{"formula": "monoclinic CrWN2", "sg": "No. 8", "case": "neutral interstitial N (N_i), 32-atom simulation cell", "xc": "PBEsol", "largest displacement magnitude among host-lattice atoms [Å]": 0.397}
{"formula": "trigonal Al4P2AsSb", "sg": "No. 156", "case": "neutral interstitial P (P_i), 72-atom simulation cell", "xc": "r²SCAN", "largest displacement magnitude among host-lattice atoms [Å]": 1.540}
{"formula": "orthorhombic TaNb2WSe8", "sg": "No. 25", "case": "neutral interstitial Ta (Ta_i), 24-atom simulation cell", "xc": "r2SCAN+D3(BJ)", "largest displacement magnitude among host-lattice atoms [Å]": 0.178}
{"formula": "trigonal RaAlO6I", "sg": "No. 149", "case": "neutral interstitial O (O_i), 27-atom simulation cell", "xc": "r²SCAN", "remark": "doubtful: the cell's symmetry or starting geometry may have kept it from a lower structure", "largest displacement magnitude among host-lattice atoms [Å]": 0.079}